## BiCuS$_{2}$ (100) surface [Fdd2], d$_{slab}$ = 9.5 Å
HISS results
valence band maximum below the vacuum level: 5.3 eV

## Sn$_{3}$TiS$_{8}$ [P2/m], freestanding sheet, layer count 1
HSE06+D3 results
valence band maximum below the vacuum level: 7.1 eV

## CdO [P63/m], (0001) surface, 3.7 Å film
vdW-DF2 results
valence band maximum below the vacuum level: 6.4 eV

## TiCs$_{2}$ClBr$_{5}$ (100) surface [I4mm], d$_{slab}$ = 11.2 Å
HSE06 results
valence band maximum below the vacuum level: 7.1 eV

## ordered InSe$_{0.75}$S$_{0.25}$, freestanding sheet
vdW-DF3-opt2 results
remark: doubtful
valence band maximum below the vacuum level: 6.3 eV

## 4H-PbI$_{2}$ [P6$_{3}$mc], freestanding sheet, 3L
r2SCAN+rVV10 results
valence band maximum below the vacuum level: 6.5 eV

## Mg2Cd3Se2Te3 [Imm2], (100) surface, 8.9 Å film
PBEsol results
remark: doubtful: the cells may differ in a second way, such as a distortion that only some of them made, so their differences needn't come from the stated change
valence band maximum below the vacuum level: 5.5 eV

## TiMgO$_{3}$ (001) surface [P-1], d$_{slab}$ = 10.1 Å
PBEsol+U results
valence band maximum below the vacuum level: 6.8 eV

## SrO3 [Aea2], (100) surface, 14.7 Å film
HSE12 results
valence band maximum below the vacuum level: 5.5 eV

## ilmenite-type SnTiO3 [R-3], sheet, 2 layers
rVV10 results
valence band maximum below the vacuum level: 4.9 eV

## MoSeTe, Bi on the Te site in a sheet, site fraction 1/12
HSEsol results
valence band maximum below the vacuum level: 5.3 eV

## Sb$_{6}$S$_{2}$Te$_{7}$ (100) surface [C2/m], d$_{slab}$ = 8.3 Å
HSE06 results
valence band maximum below the vacuum level: 5.1 eV

## SrCrMn2F8 [Cmmm], (100) surface, 10.5 Å film
HSEsol results
remark: not the ground state
valence band maximum below the vacuum level: 5.1 eV

## CaRbCO$_{3}$F (11-20) surface [P-6m2], d$_{slab}$ = 10.2 Å
r2SCAN+D3(BJ)-ATM results
valence band maximum below the vacuum level: 5.8 eV

## VTiW$_{2}$O$_{8}$ (100) surface [Imm2], d$_{slab}$ = 10.1 Å
HSE06 results
remark: doubtful
valence band maximum below the vacuum level: 4.3 eV

## Al$_{2}$S$_{3}$ (100) surface [C2/m], d$_{slab}$ = 22.3 Å
r²SCAN results
valence band maximum below the vacuum level: 6.4 eV

## ordered Sn$_{0.5}$Ge$_{0.5}$Te (010) surface [Cm], d$_{slab}$ = 10.7 Å
optPBE-vdW results
valence band maximum below the vacuum level: 4.7 eV

## Sn2GeSi2 [C2/m], (001) surface, 11.5 Å film, hydrogen-capped
LDA results
valence band maximum below the vacuum level: 4.4 eV

## Na3H2I, (100) film, about 9 Å thick (on the ordered crystal's own axes)
LDA results
valence band maximum below the vacuum level: 5.0 eV

## In$_{2}$BiSb$_{3}$Te$_{9}$ [Cm], freestanding sheet, 2L
BEEF-vdW results
valence band maximum below the vacuum level: 5.1 eV

## SnSi$_{2}$Ge$_{3}$ (110) surface [Cmc2$_{1}$], d$_{slab}$ = 7.9 Å, hydrogen termination
HSE12s results
remark: doubtful: this k-mesh is coarse for a metal
valence band maximum below the vacuum level: 5.1 eV

## NiY$_{6}$Br$_{10}$ (010) surface [P-1], d$_{slab}$ = 8.1 Å
PBEsol+U results
valence band maximum below the vacuum level: 3.9 eV

## AlTe [C2/m], freestanding sheet, layer count 1
rev-vdW-DF2 results
valence band maximum below the vacuum level: 5.2 eV

## CdI$_{2}$ [P-3m1], freestanding sheet, layer count 1
HSE03 results
valence band maximum below the vacuum level: 6.9 eV

## GeTe2, (001) film, about 12 Å thick, with Se for the outermost Te
BEEF-vdW results
valence band maximum below the vacuum level: 5.4 eV

## SrYAgSTe2 [Cmcm], (010) surface, 14.3 Å film
PBEsol results
valence band maximum below the vacuum level: 3.3 eV

## Cu2CdSiSSe3 [Cm], (010) surface, 8.0 Å film
r²SCAN results
valence band maximum below the vacuum level: 5.7 eV

## ordered PbSe$_{0.5}$Te$_{0.5}$ (100) surface [I4$_{1}$/amd], d$_{slab}$ = 15.7 Å
LDA results
valence band maximum below the vacuum level: 4.6 eV

## InYSe$_{3}$ (100) surface [P2$_{1}$/m], d$_{slab}$ = 20.9 Å
HSE06 results
valence band maximum below the vacuum level: 6.2 eV

## MnInF$_{3}$ (100) surface [Ama2], d$_{slab}$ = 4.1 Å
r2SCAN+rVV10 results
remark: not the ground state
valence band maximum below the vacuum level: 5.7 eV

## α-HGaO$_{2}$ (010) surface [Pnma], d$_{slab}$ = 7.4 Å
PBEsol results
valence band maximum below the vacuum level: 6.7 eV

## Al$_{4}$GaAsSb$_{4}$ (11-20) surface [R3m], d$_{slab}$ = 8.6 Å
r²SCAN results
valence band maximum below the vacuum level: 5.1 eV